Simulation summary

Task: estimate the DFT (PBEsol) result for Ba4Au2AsP (space group P2/m) (remark: doubtful).
Answer: harmonic average of the effective mass of holes over crystal directions 0.776 mₑ

Q: What does DFT (PBEsol) give for Rb2KTcO4 (space group I-4)?
A: The volume is 20 A^3/atom.

Task: estimate the AM05 result for Ti6Cu2RuZn3 (space group Cmmm).
Answer: calculated E_g 0.0 eV

Task: estimate the DFT-LDA result for Zr2AgAl (space group P4/mmm).
Answer: enthalpy of formation -0.3 eV/atom

Task: estimate the DFT (r2SCAN) result for In5GaP5As (space group P3m1) (-2% biaxial strain in the (11-20) plane).
Answer: volume 25 A^3/atom

Q: What does AM05 give for ordered Sb1.5P0.5As2Al (space group R3m) (remark: doubtful: it includes the strain energy of another functional's geometry)?
A: The enthalpy of formation is 0.0 eV/atom.

Q: What does DFT (r2SCAN) give for ordered Ta0.5Nb0.5CoSi0.75Ge0.25 (space group I-42m) (remark: doubtful)?
A: The harmonic average of the effective mass of holes over crystal directions is 1.137 mₑ.

Task: estimate the HSEsol result for HfS (space group P63/mmc).
Answer: calculated E_g 0.0 eV

Q: What does HSE06+D3(BJ) give for Pt3S2Se4 (space group P-3m1) (remark: doubtful: it relaxed to a cell whose proportions differ from the given one's by over 8%)?
A: The lowest zone-center optical phonon frequency (negative if imaginary) is 40.92 1/cm.

Task: estimate the SevenNet-l3i5 (machine-learned potential) result for SrMgC2O6 (space group R-3).
Answer: incompressibility 80 GPa

Task: estimate the DFT (PBEsol) result for LaPtBiO6 (space group P312).
Answer: volume 14 A^3/atom

Task: estimate the DFT (PBEsol) result for ordered GaP0.8As0.2 (space group Imm2) (remark: doubtful).
Answer: m_e* 0.34 mₑ